First-principles data

diamond cubic Si (Fd-3m), Ge on Si's site next to interstitial C, charge -1, Cs symmetry, local vibrational mode: the 2nd highest of 2 | RPBE at r2SCAN's lattice | harmonic frequency calculated in the 64-atom host supercell with one k-point 825 1/cm